DFT results

Compound	Space group	Functional	Unscreened plasma frequency [eV]	√⟨v_F²⟩ [×10⁵ m/s]	ρλ [×10⁻¹⁶ Ω m²]	Lowest free-carrier plasma energy [eV]	max. plasma freq. [eV]	Resistivity–mean free path product along the best axis [×10⁻¹⁶ Ω m²]
intermetallic TaNbAu	P2_1/m, monoclinic	DFT (r2SCAN)	3.82	3.87	14.1	2.96	4.61	9.90
intermetallic TiTaMo	C2/m, monoclinic	DFT (r2SCAN)	4.08	3.45	11.3	3.69	4.58	9.21
Sc10Al3Sb3	P-62m	DFT (r2SCAN)	1.75	2.00	34.5	1.47	1.87	30.4
intermetallic Ca5Ag2Zn	I4/mcm, tetragonal	DFT (r2SCAN)	3.15	4.14	21.5	3.04	3.20	20.5
KYbSe2 (potassium ytterbium selenide)	R-3m, rhombohedral	r2SCAN+rVV10	1.33	1.42	59.5	0.30	1.62	40.7
La2Pd5Si (lanthanum palladium silicide)	I4mm, tetragonal	DFT (r2SCAN)	1.29	3.68	132	0.98	1.41	114
intermetallic NiRh5Pt4	P4/mmm, tetragonal	DFT (r2SCAN)	6.15	3.94	5.70	5.01	6.65	4.77
intermetallic Pd2PtCu4	Immm, orthorhombic	DFT (r2SCAN)	5.10	6.23	12.6	4.26	6.34	8.43
intermetallic Li9Al4Sn5	P-3m1, trigonal	DFT (r2SCAN)	3.36	6.38	29.1	3.11	3.48	28.0
Pd8Bi2Se	C2/m	DFT (r2SCAN)	3.73	4.76	17.6	2.78	4.16	14.0
intermetallic Sc5Ni6Al	Immm, orthorhombic	DFT (r2SCAN)	4.67	4.51	10.7	4.09	5.41	8.30
intermetallic Ca2GaAl2	C2/m, monoclinic	DFT (r2SCAN)	3.01	4.87	27.8	2.00	3.99	15.6
Ag3PuI2Cl6	C2/m, monoclinic	r2SCAN+U	0.93	1.38	85.0	0.62	1.14	63.5
intermetallic Ca2RuGa	R3m, rhombohedral	r2SCAN+rVV10	3.56	4.40	19.7	2.91	3.85	17.8
intermetallic Mg2Pd3Ga9	C2/c, monoclinic	DFT (r2SCAN)	4.13	6.27	19.5	3.63	4.58	16.7
intermetallic Hf3ZrMn8	R3m, rhombohedral	DFT (r2SCAN)	2.09	2.14	26.0	2.09	2.11	25.9